Formula & Symmetry & Functional & Result \\
\hline
TaWCN & Pmm2 & r2SCAN+SOC & density of states within about 0.2 eV of the Fermi level 0.062 states/eV per atom \\
SrMg2NSb & P4/mmm & HSE06 & theoretical band gap 0.00 eV \\